{"formula": "Mn₂P", "sg": "I4/mcm", "case": "+2.4% shear strain between [001] and [110]", "xc": "GGA-PBEsol", "density of states within about 0.2 eV of the Fermi level [states/eV per atom]": 1.198, "energy relative to the unstrained cell [meV/atom]": 1.957, "shear stress [GPa]": 2.446}